At the DFT-PBE level, Cd3Be3SSe5 (P3m1) (-1.5% biaxial strain in the (0001) plane) shows an electron effective mass m* of 0.15 m0.
According to DFT-PBE, TlBiSe2 (thallium bismuth selenide) (R-3m) (remark: doubtful: the gap is so narrow that the bands may be inverted) has an electron effective mass m* of 0.10 m0.
At the DFT-r2SCAN level, C3Si2 (R3m) (+1.5% biaxial strain in the (0001) plane, other dimensions held) shows an electron effective mass m* of 0.42 m0.
At the DFT-PBE level, CsCl-type CsI shows an electron effective mass m* of 0.29 m0. Experimentally, it has an electron mass of 0.42 m_e (CsCl type, band mass, not polaron mass).
At the DFT-r2SCAN level, α-KBH4 (F-43m) (-2% uniaxial strain along [110]) (remark: doubtful) shows an electron effective mass m* of 0.65 m0.
According to GFN1-xTB (tight binding), W2Mo2S7Se (Pm) (-0.8% biaxial strain in the (001) plane) (remark: doubtful: it relaxed to a cell whose proportions differ from the given one's by over 8%) has an electron effective mass m* of 0.97 m0.
At the DFT-PBEsol level, ordered ScIn0.5Ga0.5O3 (P-3m1) (+1.5% uniaxial strain along [11-20]) shows an electron effective mass m* of 0.27 m0.
At the DFT-r2SCAN level, Li4NH (I4_1/a) (+2% biaxial strain in the (100) plane) shows an electron effective mass m* of 0.51 m0.
According to DFT-PBE, orthorhombic tridymite (SiO2) (C222_1) (+1% uniaxial strain along [100], other dimensions held) has an electron effective mass m* of 0.56 m0. When SiO2 (amorphous) is measured, the electron mass is 0.5 m_e (film, tunnelling effective mass, thermally grown thin oxide, Fowler-Nordheim tunnelling).
According to PBEsol+D3, Al6P5As (P3m1) (at 1 GPa) has an electron effective mass m* of 0.31 m0.
According to DFT-r2SCAN, ordered Ba0.5Ca0.5SnO3 (P4/mmm) has an electron effective mass m* of 0.22 m0.
At the DFT-PBEsol level, ScAlO3 (scandium aluminum oxide) (R3c) (remark: doubtful) shows an electron effective mass m* of 6.15 m0.
At the mBJ level, In2GaYN4 (I-4) shows an electron effective mass m* of 0.30 m0.
According to PBE+D3, ordered Ga0.25In0.25Al0.5N (P4/mmm) has an electron effective mass m* of 0.27 m0.
According to GLLB-SC, Na4Br3Cl (Pm-3m) has an electron effective mass m* of 0.39 m0.
At the r2SCAN+D3(BJ) level, ordered In0.5Ga0.5S0.375Se0.625 (P3m1) shows an electron effective mass m* of 0.16 m0.